{"formula": "vacancy-ordered double perovskite Rb2SnCl6", "case": "+3% strain applied along the [110] axis", "xc": "PBEsol", "strain energy per atom [meV atom⁻¹]": 1.237, "uniaxial stress (+ tensile, − compressive) [GPa]": 0.430}
{"formula": "Ga2SeS", "case": "two-dimensional crystal, biaxially strained in plane by +1%", "xc": "RPBE", "strain energy per atom [meV atom⁻¹]": 1.677, "average in-plane stress (tensile positive) [N/m]": 0.793}
{"formula": "NiAs-type SnCu", "case": "under uniaxial strain of -4.5% in the [0001] direction, other dimensions fixed", "xc": "PBEsol", "remark": "doubtful", "strain energy per atom [meV atom⁻¹]": 22.70}
{"formula": "4H-Ge", "sg": "P63/mmc", "case": "-1.5% biaxial strain in the (0001) plane", "xc": "PBE", "strain energy per atom [meV atom⁻¹]": 5.223, "mean in-plane normal stress in the tension-positive convention [GPa]": -2.337}
{"formula": "eta2-AlCu", "case": "+1.6% strain applied along the [100] axis", "xc": "PET-OMAD-S (machine-learned potential)", "strain energy per atom [meV atom⁻¹]": 1.485, "uniaxial stress (+ tensile, − compressive) [GPa]": 2.192}
{"formula": "Li2TaNbO6", "sg": "R-3", "case": "+0.8% uniaxial strain along [0001]", "xc": "LDA", "strain energy per atom [meV atom⁻¹]": 0.397, "uniaxial stress (+ tensile, − compressive) [GPa]": 1.869}
{"formula": "Sc2Y2AlN5", "sg": "R3m, rhombohedral", "case": "(0001)-plane biaxial strain: +0.75%", "xc": "PET-OMAD-S (machine-learned potential)", "strain energy per atom [meV atom⁻¹]": 1.726, "mean in-plane normal stress in the tension-positive convention [GPa]": 3.099}
{"formula": "Ni4SiGe3", "sg": "Pm, monoclinic", "case": "(010)-plane biaxial strain: +3%", "xc": "MACE-MPA-0 (machine-learned potential)", "strain energy per atom [meV atom⁻¹]": 8.143, "mean in-plane normal stress in the tension-positive convention [GPa]": 3.280}
{"formula": "MgZnO2", "sg": "P4/mmm", "case": "-0.75% biaxial strain in the (100) plane", "xc": "PET-OMat-S (machine-learned potential)", "strain energy per atom [meV atom⁻¹]": 1.150, "mean in-plane normal stress in the tension-positive convention [GPa]": -2.475}
{"formula": "Th2N2BrCl", "sg": "P21/m", "case": "+3% biaxial strain in the (001) plane, other dimensions held", "xc": "MACE-MPA-0 (machine-learned potential)", "strain energy per atom [meV atom⁻¹]": 15.89, "mean in-plane normal stress in the tension-positive convention [GPa]": 3.526}
{"formula": "half-Heusler ScAuSn", "sg": "F-43m", "case": "+3% uniaxial strain along [001]", "xc": "r2SCAN", "strain energy per atom [meV atom⁻¹]": 6.008, "uniaxial stress (+ tensile, − compressive) [GPa]": 2.824}
{"formula": "Ca3MgF8", "sg": "Cmmm, orthorhombic", "case": "(010)-plane biaxial strain: -2%", "xc": "PET-MAD-S 1.6+D3(BJ) (machine-learned potential)", "strain energy per atom [meV atom⁻¹]": 6.609, "mean in-plane normal stress in the tension-positive convention [GPa]": -4.333}